Calculations on Au on Zn's site in wurtzite ZnO (P63mc) (charge +1, Au relaxed off the site) with HSE yield an on-site force constant of Au along the softest direction of 6.8 eV/Å², an intermediate principal on-site spring constant k$_{mid}$ of gold of 10.3 eV/Å² and a largest eigenvalue of the on-site force-constant matrix of Au of 34.9 eV/Å².